First-principles data

| Formula | Case | Theory | Remark | Isotropic ²⁷Al hyperfine coupling a [MHz] | Axial ²⁷Al hyperfine coupling b (A∥ = a + 2b) [MHz] |
|---|---|---|---|---|---|
| alpha-aluminum oxide | In<sub>Al</sub> defect, charge +1, spin 1/2, about C1 symmetry, nucleus: Al with 6 O at 1.82 to 2.00 Å, 1.86 Å from the atom with the most spin | HSE06 | the isotropic part lacks core polarization | -26.8 | 0.75 |